DFT results

We ran r2SCAN+rVV10 on the band of the Si-O stretch of O bonded to Hf and Si (mixed with the Hf-O stretch of O bonded to Hf and Si; one mode per cell) at the reacting site before the step O-Hf(OMe)3* → O-HfH(OMe)2* + H2C=O (earlier: Hf(OMe)4 monomer binds at O-H and loses OMe as MeOH) on α-cristobalite SiO2(101) with 4.9 single silanols per nm² (1.6 nm² cell) and found that its average length of the stretching bonds is 1.603 Å, its bond-projected interatomic force constant in Cartesian coordinates is 27.4 eV/Å² and its portion of the band attributable to the stated motion is 52 %.